Calculations on one Ne atom in amorphous Al2SiO5 (at one cell's bottleneck, in a ring of 3 Al, 3 Si and 6 O atoms, centred 1.69 Å from the nearest atom of the undisturbed glass, closest contact Ne to O 2.36 Å) with r2SCAN on r2SCAN+rVV10 geometries (remark: not checked against measurements; a learned potential made the glass) yield an overall permeation barrier along the optimal minimum-energy path (MEP) through the glass, referenced to the isolated gas species of 1.25 eV and an energy barrier for diffusion along the easiest path through the glass (highest point minus lowest-energy site) of 1.19 eV.

With r2SCAN meta-GGA, we obtain for the Ca-Hf pair (Ca_Al–Hf_Al) in sapphire (Al2O3) (ground-state configuration in each charge state) (remark: the supercell may bias an open shell's anisotropy; not checked against measurements) a lowest principal elastic dipole moment at charge +1 and E_F = E_v (positive sign: defect expands the lattice) of 34.7 eV, an intermediate principal value of the elastic dipole tensor (positive = expansive) for charge state +1, Fermi level at the VBM of 35.2 eV and an elastic dipole tensor, max. principal value (q = +1, E_F at VBM, > 0 for expansion) of 38.8 eV.

With transition-state theory with Eckart tunneling on PW6B95-D3(BJ)//ωB97X-D3(BJ), we obtain for the gas-phase ligand exchange Rh(CH2CHCH2)3 + Al(N(CH3)2)3 → Rh(CH2CHCH2)2(N(CH3)2) + Al(CH2CHCH2)(N(CH3)2)2 (remark: not checked against measurements; in ωB97M-V at 300 °C it's limited by the products' separation, so only an upper bound) a log₁₀[k_∞(100 °C)/(cm³ molec⁻¹ s⁻¹)] of -28.9, a log₁₀[k_∞(200 °C)/(cm³ molec⁻¹ s⁻¹)] of -24.5, a log₁₀[k_∞(300 °C)/(cm³ molec⁻¹ s⁻¹)] of -21.6 and a log₁₀[k_∞(400 °C)/(cm³ molec⁻¹ s⁻¹)] of -20.0.

With binary-encounter-Bethe (BEB) theory on G0W0 levels//ωB97X-D3(BJ), we obtain for gaseous NbMe (name: methylniobium) (remark: not checked against measurements) a 50 eV total electron ionisation (EI) cross-section of 11.3 Å², a 70 eV total electron ionisation (EI) cross-section of 11.2 Å², a 100 eV total electron ionisation (EI) cross-section of 10.5 Å², a 200 eV total electron ionisation (EI) cross-section of 7.89 Å², a 500 eV total electron ionisation (EI) cross-section of 4.47 Å² and a 1000 eV total electron ionisation (EI) cross-section of 2.67 Å².